Calculated properties

## ZrTaSi2As2 in P4mm
r2SCAN meta-GGA results
450 nm reflectance: 51 %
550 nm reflectance: 47 %
633 nm reflectance: 43 %
650 nm reflectance: 42 %